{"compound": "Ga4TeSe2S", "space_group": "P3m1", "method": "SevenNet-l3i5+D3(BJ) (machine-learned potential)", "mean atomic volume [Å3/atom]": 25.4}
{"compound": "VAg4O4", "space_group": "I-4", "system": "+0.5% biaxial strain in the (100) plane", "method": "PET-OMat-S (machine-learned potential)", "mean atomic volume [Å3/atom]": 15.4}